Calculated properties

r²SCAN-D4//ωB97X-D3(BJ) gives the gas-phase dissociative ionization e⁻ + Sb(SiMe3)Cl2 → SbCl2 + SiMe3⁺ + 2 e⁻ (remark: not checked against measurements) a 0 K thermochemical threshold energy of 8.67 eV.

r²SCAN+rVV10 gives an F atom (bonded to Ta, and to Ir of the surface; one of 2 alike) of intact adsorbed TaF5 on Ir(111)-(2×2)-O (θ = 1/4, fcc sites) (coverage 0.98 per nm²) (remark: a bond of the surface opens) a bond length d(F-Ta) of 2.08 Å, a F–Ir(surf) bond length of 2.12 Å and a height relative to the topmost heavy atom of the surface before adsorption of 0.9 Å.